Simulation summary

At the r2SCAN level, diffusion of interstitial Cl in molybdenum monophosphide (P-6m2) (kick-out of P by Cl, highest saddle point for 3D diffusion, Cl coordinated by 3 P and 4 Mo, host P atoms displaced from their lattice sites) shows a nearest Cl–P separation of 2.11 Å, a nearest Cl–Mo separation of 2.18 Å, a distance from Cl to the nearest ideal P lattice site (vacant) of 1.51 Å and a site-to-site distance d for the Cl jump of 2.29 Å.